Compound & Symmetry & Method & Result \\
\hline
WPtRh & I4mm, tetragonal & HSE06 & ΔH$_f$ -0.30 eV/atom \\
CdZn$_3$SnO$_6$ & R3m, rhombohedral & HSE06 & electron band mass 0.22 m₀ \\